Simulation summary

Formula, Case, Functional, Remark, Result
interface-adjacent O vacancy for o-HfO2(100) on a-Al2O3, "0.1 Å into orthorhombic HfO2 from interface 2, site bonded to 1 Al + 2 Hf", hybrid DFT (HSE06), one site in one model; a metastable level; this method missed its lab check; includes rebonding, vertical level above valence band of orthorhombic HfO2 (charge +1 to 0) 5.60 eV; relaxation energy after the vertical transition (charge +1 to 0) 1.71 eV; vertical level above valence band of orthorhombic HfO2 (charge 0 to +1) 2.26 eV; relaxation energy after the vertical transition (charge 0 to +1) 1.63 eV; mass-weighted displacement ΔQ between the charge states (+1/0) 7.9 amu^½ Å
"amorphous multicomponent oxide with In, Ga and Zn cations in a mole ratio of 1:4:1", "O atom (bonded to 3 Ga at 1.90 to 1.95 Å), defect-free quenched configuration #7", DFT (r2SCAN), such values missed their lab check; a learned potential made the glass, quadrupole coupling C_Q of ¹⁷O 6.08 MHz; field-gradient asymmetry η 0.62